Calculated properties

Within DFT-PBEsol, a (001)-oriented film of LaPdGe2 (about 9 Å thick, with lutetium in place of the outermost lanthanum) is found to have an average nearest-neighbor distance of 2.632 Å, a thickness t measured between outermost atomic centres of 6.758 Å and a first-neighbor distance from a substitutional site to the film's host atoms of 2.978 Å.
Within DFT-HSE06, a (100)-oriented surface of Cd5SSe4 [I-4m2] (4.3 Å thin film) is found to have an average nearest-neighbor distance of 2.543 Å, a separation of the film's two opposite outermost atomic planes of 2.763 Å and a separation of the closest pair of atoms of 2.454 Å.
A (11-20)-oriented surface of LaAuGe [P-6m2] (11.0 Å thin film) was studied in DFT-r2SCAN, where its average nearest-neighbor distance equals 2.757 Å, its separation of the film's two opposite outermost atomic planes equals 9.299 Å and its separation of the closest pair of atoms equals 2.529 Å.
Within DFT-PBEsol, a (100)-oriented surface of Fe4Co4Ni5 [I4/m] (4.5 Å thin film) is found to have an average nearest-neighbor distance of 2.373 Å, a separation of the film's two opposite outermost atomic planes of 4.030 Å and a separation of the closest pair of atoms of 2.319 Å.
A (110)-oriented surface of MnAl [Pm-3m] (18.5 Å thin film) was studied in DFT-r2SCAN, where its average nearest-neighbor distance equals 2.614 Å, its separation of the film's two opposite outermost atomic planes equals 17.61 Å and its separation of the closest pair of atoms equals 2.586 Å.
A (100)-oriented surface of SrAu4ZnIn [I-4m2] (3.5 Å thin film) was studied in DFT-r2SCAN, where its average nearest-neighbor distance equals 2.840 Å, its separation of the film's two opposite outermost atomic planes equals 2.788 Å and its separation of the closest pair of atoms equals 2.677 Å.
The (110) surface of Mg3Sc4Cu [P4/mmm] (9.2 Å film) was studied in DFT-r2SCAN, where its average nearest-neighbor distance equals 2.909 Å, its separation of the film's two opposite outermost atomic planes equals 7.068 Å and its separation of the closest pair of atoms equals 2.614 Å.
Within DFT-r2SCAN, a (001)-oriented surface of Cu2Al [I41/amd] (22.2 Å thin film) is found to have an average nearest-neighbor distance of 2.551 Å, a separation of the film's two opposite outermost atomic planes of 20.28 Å and a separation of the closest pair of atoms of 2.536 Å.